Calculated properties

Within PET-OMAD-S (machine-learned potential), the Sc-Zr-Zn-Hg compound Sc8Zr2ZnHg (space group I4/mmm) (+1% uniaxial strain along [110]) is found to have an energy relative to the unstrained structure of 0.520 meV atom⁻¹ and a uniaxial tensile stress (negative in compression) of 0.683 GPa.
Within r²SCAN, SrSnO3 (space group Cmcm) (+0.8% uniaxial strain along [100]) is found to have an energy relative to the unstrained structure of 0.812 meV atom⁻¹ and a uniaxial tensile stress (negative in compression) of 2.442 GPa.